DFT results

formula	space group	theory	result	lab value
hexagonal VAs	P63/mmc	r²SCAN+rVV10	mass density 6.47 g/cm^3; cohesive energy Ec 4.67 eV atom⁻¹; density of states at the Fermi energy 0.31 per eV per atom	VAs (Pnma): density 6.28 g/cm³
orthorhombic Ti2Pd2Pt	Cmcm	r²SCAN+rVV10	mass density 11.01 g/cm^3; formation energy with respect to competing phases -1 meV per atom; cohesive energy Ec 5.76 eV atom⁻¹; density of states at the Fermi energy 0.59 per eV per atom	-